Simulation summary

[r2SCAN] a-InGaZnO4 at a low density of 4.75 g/cm³, O atom (bonded to 2 Ga and 1 Zn; 3.34 Å from the defect) at interstitial H (charge -1; as H on metal; nearest metals Zn at 1.6 Å, Zn at 1.7 Å, Ga at 3.7 Å, In at 3.8 Å and Zn at 3.9 Å) (remark: such values missed their lab check; a learned potential made the glass; usually not the lowest form at this charge; includes a lasting rearrangement of the glass): ¹⁷O NMR quadrupolar coupling parameter C_Q = 5.27 MHz, asymmetry η_Q of the quadrupole coupling tensor = 0.72